DFT results

r2SCAN, with a core hole run on O5 S1 Ti1 (Cmcm), element: O finished: mean O 1s core-level binding energy from core-hole calculations = 529.60 eV, range of O 1s core-level binding energies across sites = 1.94 eV
r2SCAN, with a core hole run on C1 O5 Y2 (Cmcm), element: O finished: mean O 1s core-level binding energy from core-hole calculations = 529.10 eV, range of O 1s core-level binding energies across sites = 2.51 eV